{"formula": "B at the Σ11 (332)[1-10] symmetric tilt grain boundary in bcc Mo", "case": "1.07 solute atoms per nm²", "xc": "RPBE", "remark": "the same calculation in r2SCAN missed its lab check", "segregation energy at the most favorable segregation site, referenced to the lowest-energy bulk Mo site (negative means segregation is favorable) [eV]": -2.07}